First-principles data

HSE06 hybrid DFT run on Ag1 Cu1 Ge1 Hg1 Te4 in I-4, Ga_Hg, 1 of 5 replaced (remark: doubtful) finished: ΔE_sub = 0.04 eV
DFT (PBEsol) run on (110) C1 N1 Nb1 Ti1 surface in I4_1md, d_slab = 4.6 Å finished: mean density of states in a window of roughly ±0.2 eV centred on EF = 0.496 states/eV per atom
r2SCAN meta-GGA run on (001) F3 Nb2 O2 surface in C2/c, d_slab = 8.1 Å finished: E_vac − EF = 3.76 eV
HSE12 run on (110) Al4 Mn1 Pd3 surface in P4/mmm, d_slab = 8.4 Å finished: mean density of states in a window of roughly ±0.2 eV centred on EF = 0.273 states/eV per atom, spin polarisation in the vicinity of the Fermi level = -0.13 %, maximum atom-resolved spin moment = 4.030 μ_B